We ran CCSD(T)//ωB97X-D3(BJ) on dissociative electron ionisation of an isolated WOCl molecule giving neutral WCl, O⁺ and 2 outgoing electrons (remark: not checked against measurements; a large triples correction) and found that its thermochemical threshold energy at 0 K is 21.12 eV.

We ran r2SCAN+rVV10 on N2/chlorinated m-HfO2(-111) with 2.3 terminal + 6.9 bridging Cl nm⁻² (coverage 0.76 per nm², intact) (remark: not checked against measurements) and found that its adsorption energy (negative if bound) is -0.12 eV.

When an isolated neutral Be–Br atom pair (lowest electronic state found, relative to the separate atoms) is calculated with scalar-relativistic MP2 (remark: not checked against measurements), the interaction energy (0.35 Å apart) is 856.1 eV, the interaction energy (0.4 Å apart) is 623.3 eV, the interaction energy (0.45 Å apart) is 455.3 eV, the interaction energy (0.5 Å apart) is 336.2 eV, the interaction energy (0.6 Å apart) is 192.8 eV and the interaction energy (0.7 Å apart) is 118.6 eV.

When Te on Si's site in diamond cubic Si in Fd-3m is calculated with DD-RSH-CAM, the distance from the Te atom to its nearest neighbour, Si (charge +1) is 2.61 Å, the displacement of the Te atom from the lattice site (charge +1) is 0.01 Å, the distance from the Te atom to its nearest neighbour, Si (charge 0) is 2.62 Å and the displacement of the Te atom from the lattice site (charge 0) is 0.05 Å.